the RPA on a second structure type (on r2SCAN's orbitals) predicts that zinc-blende PdH (type: rock salt) has a relative energy of the rock-salt form by the RPA of 13 meV per atom and an absolute RPA energy difference from the rock-salt form of 13 meV per atom.